DFT results

PBEsol ΔSCF on r2SCAN+rVV10 geometries gives a C atom (in C2H3O2; bonded to 2 O and C) of reacted acetic acid (split into C2H3O2 (on Si) and H (on O)) on dehydrated a-SiO2 (strained, exposed Si sites, 1.4 free OH nm⁻²) (coverage 0.69 × 10¹⁴ cm⁻²) (remark: its lab check passed, but had no case like this; one small patch, and a learned potential made the glass; the surface is metastable, as it has a lower form; other products may be lower; less sure, as electrons probably drifted into a level that the hole pulls down) a C 1s BE (vs. E_vac of the adsorbate-free surface, one-point calibration to experiment) of 295.04 eV.